* Ba₄PtP (space group C2/c): r2SCAN cell parameter a 9.265 angstrom, unit-cell parameter b 19.16 angstrom, lattice constant c 7.938 angstrom, density ρ 4.492 g cm⁻³, avg. NN distance r_NN 3.135 angstrom, conventional unit cell angle β 125.5 degrees